First-principles data

formula; symmetry; case; functional; remark; result
Sc₂W₂C₃; No. 12; -; vdW-DF3-opt1; doubtful: it includes the strain energy of another functional's geometry; formation energy -0.53 eV per atom
ZrSnPtS₆; No. 156; Ta replacing Zr, 1 out of 4; HSE06+D3(BJ); doubtful: it includes the strain energy of another functional's geometry; substitution energy 2.14 eV
Hf₂TaS₄Se₂; No. 156; Fe replacing Ta, 1 out of 4; rVV10; -; "lattice constant a 3.624 Å; lattice constant c 17.87 Å; mean distance from the doped site to its 6 nearest neighbours 2.486 Å; change in volume per atom -0.636 %"
HgCd2; I4/mmm; (001) surface, 8.7 Å film; r2SCAN; doubtful; work function 3.82 eV
Ga₂AlN₂P; No. 44; (100) surface, 10.2 Å thick film; HSE06; -; electron affinity 3.37 eV
IrB₂; No. 59; (100) surface, 4.7 Å thick film; HSE06; -; density of states within about 0.2 eV of the Fermi level 0.152 states/eV per atom
HfFeRhIn; No. 216; Pb replacing In, 1 out of 8; PBEsol; -; "density of states within about 0.4 eV of the Fermi level 0.556 states/eV per atom; spin polarisation near the Fermi level 4.28 %; net spin moment of the cell 0.382 μB; largest spin moment on one atom 0.065 μB"
NaNiAsO₄; No. 2; neutral As vacancy, 42-atom simulation cell; LDA; -; "net spin moment of the cell 13 μB; largest spin moment on one atom 1.590 μB"
Hf₃Si₂; No. 127; Na replacing Hf (6-fold site), 1 out of 18; r2SCAN-L; doubtful: it includes the strain energy of another functional's geometry; substitution energy 2.92 eV
Cs₃PoSe; No. 174; Sb replacing Po (site 2 of 2), 1 out of 6; PBE0; doubtful; computed widest gap near the Fermi level 1.717 eV
U2O2Te; I4/mmm; (101) surface, 7.4 Å film; PBEsol; -; surface energy 1.17 J/m²
K₂SeSO₈; No. 1; -; r2SCAN; -; "density 2.736 g/cm³; mean distance to the nearest neighbour 1.716 Å; lattice constant a 5.170 Å; lattice constant b 5.745 Å; lattice constant c 7.073 Å; mean distance from S to its 3 nearest neighbours 1.443 Å"
MgBe₂S₃; No. 9; (010) surface, 5.5 Å thick film; PBEsol; -; electron affinity 3.09 eV
V₃Ru; No. 63; (001) surface, 4.2 Å thick film; WC; -; density of states within about 0.2 eV of the Fermi level 1.495 states/eV per atom
D019 Ti3In; P63/mmc; Hg substituting for In, 1 in 6; LDA; doubtful: the average over energy may be far from the value at the Fermi level itself, and can even change the other way; density of states within about 0.4 eV of the Fermi level 1.345 states/eV per atom
Co₇Ga; No. 225; Pb replacing Ga, 1 out of 4; r2SCAN+rVV10; -; substitution energy 2.71 eV